[DFT-HSE06] KCd2InSe4 (space group I-42m) (remark: doubtful: it relaxed to a cell whose proportions differ from the given one's by over 8%): lowest zone-center optical phonon frequency (negative if imaginary) = 41.13 cm⁻¹
[DFT-PBEsol] Ge2Rh (space group Fm-3m), at the lattice parameters of RhSn2: lowest zone-center optical phonon frequency (negative if imaginary) = 78.97 cm⁻¹